## zinc-blende magnesium telluride, temperature: 300
r²SCAN results
lattice thermal conductivity along [001] at 300 K obtained by solving the BTE with r2SCAN force constants: 18.08 W/mK

## Cd4ZnSe5 (space group R3m)
r2SCAN+rVV10 results
aa component of the lattice thermal conductivity tensor at 300 K (BTE with r2SCAN force constants): 4.10 W/mK
b-axis κl at T = 300 K obtained by solving the BTE with the r²SCAN functional: 4.10 W/mK
lattice thermal conductivity along [001] at 300 K obtained by solving the BTE with r2SCAN force constants: 3.70 W/mK
mean free path above which phonons carry half of the heat at 300 K (Boltzmann transport, r²SCAN): 87.7 nm
direction-averaged phonon thermal conductivity of the isotopically pure crystal at 300 K from the Boltzmann transport equation with r2SCAN: 4.03 W/mK
Γ_4ph/Γ_total of heat-carrying phonons at 300 K (r2SCAN, BTE): 32.8 %

## Sr₅As₂P₆ (space group C2/m, no. 12)
HSE06 results
calculated minimum direct band gap: 1.78 eV

## (013)-oriented FeWB surface (space group Pnma, no. 62)
r²SCAN results
specific surface energy: 3.40 J m-2